Simulation summary

Crystal; Symmetry; System; Method; Result
Sc2Ni5Cu5; Pmmm; neutral Ni vacancy (next to 5 Cu and 3 Ni), 24-atom cell, from the pure elements; r²SCAN+rVV10; formation energy 1.40 eV
Sc5CoAg4; No. 123; -; HSE06 hybrid DFT; "density of states within about 0.2 eV of the Fermi level 0.547 states/eV per atom; spin polarisation near the Fermi level 5.90 %; largest spin moment on one atom 1.704 μB"